First-principles data

VASP (LDA) gives Hg knocked out of InP at −1.72% strain a displacement energy Ed of 8.58 eV, a threshold electron energy Eth for atomic displacement of 520 keV, a formation energy E_f of the Frenkel pair of 3.74 eV and a ΔV_rel of the defect pair of -14.2 Å^3. PBEsol Born-Oppenheimer dynamics gives an atom of cadmium dislodged from its site in a GaSb lattice held at −1.5% strain a displacement energy Ed of 5.26 eV.